[r²SCAN-L] Ba1 H2 S1 Sr1 (space group C2/m, no. 12): energy of mixing ΔE_mix (reference states: Ba2SH2 and Sr2SH2, both in space group P-3m1) = 11.49 meV/atom